formula & symmetry & case & theory & bulk modulus K [GPa] \\
\hline
AuCu$_2$Zn intermetallic & I$\bar{4}$m2 & - & PBEsol & 156 \\
ZnCdHg$_2$SeTe$_3$ & Pmm2 & - & LDA & 50 \\
lithium copper silicide (LiCu$_2$Si) & Fm$\bar{3}$m & pressure: 15 GPa & PBEsol & 184 \\
Ag2ZnIn & Cmmm & - & PBEsol & 91 \\